Computed values

Compound  Symmetry  Case  Theory  Remark  Result
Ag1 Au3  I4/mmm, no. 139  -  GGA-PBEsol  -  volume 16.9 Å³/atom
B4 Ta3 W3  C2, no. 5  neutral B-site vacancy (site 3 of 3), 30-atom cell  r²SCAN  -  largest shift of a host atom 0.046 Å
As3 B1 In4 N2  Cm, no. 8  -  TM  -  density of states within about 0.4 eV of the Fermi level 0.160 states/eV per atom
Al1 Ga1 Hf1  P4/nmm, no. 129  substitutional Sn impurity at the Ga site, 1 in 8  r²SCAN  -  lattice constant a 3.882 Å; lattice constant c 7.061 Å; mean distance from the doped site to its 9 nearest neighbours 2.843 Å; change in volume per atom 2.362 %
Ni2CuAl  I4/mmm  (100) surface, 3.7 Å film  mBEEF  doubtful: it includes the strain energy of another functional's geometry  surface energy 2.10 J/m2
K3 Nb1 O2 S2  Fmm2, no. 42  (110) surface, 13.7 Å film  HSE  -  electron affinity 2.02 eV
Ca4 N1 Pd2  I4/mmm, no. 139  -  HSE  -  density of states within about 0.4 eV of the Fermi level 0.379 states/eV per atom
Pd1 Ta1  P4/nmm, no. 129  -  r²SCAN  -  lattice constant a 3.287 Å; lattice constant c 6.072 Å
Al4 As1 P1 Sb2  Pmm2, no. 25  substitutional Se impurity at the P site, 1 in 4  WC  -  calculated widest gap near the Fermi level 0.510 eV; calculated gap between filled and empty levels 0.000 eV
Co1 Hf1 Si1  Pnma, no. 62  substitutional Au impurity at the Co site, 1 in 8  AM05  doubtful: it includes the strain energy of another functional's geometry  substitution energy 0.92 eV
Ag1 Au1 In1 Pd1  I-4m2, no. 119  (100) surface, 6.2 Å film  r2SCAN+SOC  -  calculated band gap 0.00 eV
S1 Se1 Zn2  Pmn21, no. 31  -  HSE  -  formation energy -0.90 eV/atom
In1 S1 Ti2  R3m, no. 160  substitutional O impurity at the S site, 1 in 7  HSE  -  density of states within about 0.4 eV of the Fermi level 0.489 states/eV per atom
Zr3TiS8  -  P substituting for S (next to 1 Ti and 2 Zr) in a sheet, 1 in 24  r²SCAN  -  calculated widest gap near the Fermi level 0.892 eV; calculated gap between filled and empty levels 0.000 eV
Ag1 In1 Ti1  C2/m, no. 12  -  r²SCAN  -  formation energy -0.12 eV/atom
Ga1 In2 Sb3  P21, no. 4  neutral interstitial O, 24-atom cell, from the pure elements  mBEEF  doubtful: it includes the strain energy of another functional's geometry  formation energy -1.64 eV